First-principles data

We ran HSE06 with spin–orbit coupling on free holes in magnesium hexafluorogermanate (MgGeF6) [R-3] (remark: The holes are so heavy that they may hop rather than move in bands, which the calculation assumes) and found that its highest power factor over relaxation time (300 K) is 17 ×10¹⁰ W/(m K² s), its highest power factor over relaxation time (600 K) is 17 ×10¹⁰ W/(m K² s) and its highest power factor over relaxation time (900 K) is 16 ×10¹⁰ W/(m K² s).
We ran r2SCAN+rVV10 on BiScSe3 [P2_1/m] (at 600 K) and found that its lattice thermal conductivity within one 100 nm grain (a) is 0.63 W/(m K), its lattice thermal conductivity within one 100 nm grain (b) is 1.2 W/(m K) and its lattice thermal conductivity within one 100 nm grain (c) is 0.52 W/(m K).
When BaTb2ZnO5 [Pnma] is calculated with r2SCAN, the highest mode slope is 5.9 cm-1/GPa, the highest mode Gruneisen parameter is 1.36, the least Gruneisen parameter of modes from 50 cm-1 is 0.84 and the bulk modulus is 139 GPa.
When free holes in Ag3SeO3F3 [R3] is calculated with HSE06 with spin–orbit coupling, the Seebeck coefficient at 300 K (doping 1e+18 per cm³) is 762 μV/K, the Seebeck coefficient at 300 K (doping 1e+19 per cm³) is 563 μV/K, the Seebeck coefficient at 300 K (doping 1e+20 per cm³) is 366 μV/K and the Seebeck coefficient at 300 K (doping 1e+21 per cm³) is 175 μV/K.
We ran r2SCAN on Al4TiO8 [C2/m] and found that its mean on site force constant (Al) is 374 N/m, its mean on site force constant (Ti) is 372 N/m and its mean on site force constant (O) is 285 N/m.
We ran r2SCAN on ScGeSbO6 [P42nm] (at 300 K) and found that its median free path (heat carriers) is 70 nm, its median speed (heat carriers) is 4.2 km/s and its median lifetime (heat carriers) is 14 ps.
We ran r2SCAN+U and PBEsol+U on Fe2CrTi3(PO4)6 [P1] and found that its electronic permittivity is 3.67, its ionic permittivity is 6.54, its refractive index is 1.92, its birefringence is 0.071, its reflectance below the gap is 0.099 and its electronic polarisability is 49.4 Å³ per formula unit.
We ran r2SCAN on BaLaAgO3 [P2_1/m] and found that its electronic permittivity is 4.19, its ionic permittivity is 11.2, its refractive index is 2.05, its birefringence is 0.043, its reflectance below the gap is 0.118 and its electronic polarisability is 15.1 Å³ per formula unit.